{"compound": "HfVAs", "space_group": "Pnma", "method": "r2SCAN meta-GGA", "bulk modulus −V(∂P/∂V) [GPa]": 137}
{"compound": "mullite-type Bi2Fe2Al2O9", "method": "r2SCAN+U", "closest Fe–O contact distance [Å]": 1.83, "closest Al–O contact distance [Å]": 1.89, "closest Bi–O contact distance [Å]": 2.12}
{"compound": "Ni3Al2", "space_group": "P4/mmm", "method": "r2SCAN meta-GGA", "maximum ρλ over the transport axes [×10⁻¹⁶ Ω m²]": 18.3, "transport spin polarization [%]": 24}
{"compound": "Sr2In7Ge", "space_group": "P-4m2", "method": "r2SCAN meta-GGA", "DOS at the Fermi level [per eV per atom]": 0.21}
{"compound": "BaAgIn5", "space_group": "P4/mmm", "method": "r2SCAN meta-GGA", "DOS at the Fermi level [per eV per atom]": 0.49}
{"compound": "Rh5Zn6Ga", "space_group": "Immm", "method": "r2SCAN meta-GGA", "Ga-site V_zz [×10²¹ V/m²]": 7.85, "η_Q(Ga)": 0.44, "Ga NQCC (absolute value) [MHz]": 32.5, "position of the highest-frequency peak in the gallium NQR spectrum [MHz]": 16.7}
{"compound": "SrN2I2", "space_group": "C2/m", "method": "r2SCAN+rVV10", "N NQCC (absolute value) [MHz]": 5.70, "position of the highest-frequency peak in the nitrogen NQR spectrum [MHz]": 4.27, "I-site V_zz [×10²¹ V/m²]": -2.36, "η_Q(I)": 0.06, "I NQCC (absolute value) [MHz]": 39.3, "position of the highest-frequency peak in the iodine NQR spectrum [MHz]": 11.8}
{"compound": "CaZrV2O8", "space_group": "I-4m2", "method": "r2SCAN shifted to the HSE06 gap", "direct absorption onset at α = 1 μm⁻¹ [eV]": 4.38, "calculated energy difference ΔE (absorption onset minus band gap) [eV]": 0.40, "direct absorption onset at α = 10 μm⁻¹ [eV]": 4.90, "direct absorption coefficient at 589 nm [per μm]": 0.00, "theoretical maximum power conversion efficiency of a 0.5 μm thick solar cell from direct absorption [%]": 0.0}
{"compound": "La2Au3Si", "space_group": "Fmmm", "method": "r2SCAN meta-GGA", "B_0 [GPa]": 88}
{"compound": "ordered CdTe0.875Se0.125", "space_group": "F-43m", "method": "r2SCAN+rVV10", "Se-site V_zz [×10²¹ V/m²]": 0.00}
{"compound": "SrMgAl2", "space_group": "Cmcm", "method": "r2SCAN meta-GGA", "absorptive part of the interband relative permittivity at 3 eV": 13, "absorptive part of the interband relative permittivity at 5 eV": 3.3}
{"compound": "La5YAl6", "space_group": "Immm", "method": "r2SCAN meta-GGA", "DOS at the Fermi level [per eV per atom]": 0.31}
{"compound": "Sm(OH)2F", "space_group": "P21/m", "method": "HSE06 hybrid DFT", "remark": "4f levels left out", "calculated E_g (direct) [eV]": 6.37}
{"compound": "SrGeAs2", "space_group": "C2/c", "method": "r2SCAN+rVV10", "band center ε_4p − E_VBM of occupied As states [eV]": -2.24}
{"compound": "BaLa4Co5O15", "space_group": "P-1", "method": "r2SCAN+U", "energy above the convex hull [meV per atom]": 22, "mass per unit volume [g/cc]": 6.90}
{"compound": "Co2In2Ga", "space_group": "Immm", "method": "r2SCAN meta-GGA", "average spin moment per Co atom including induced moments [μB]": 1.12}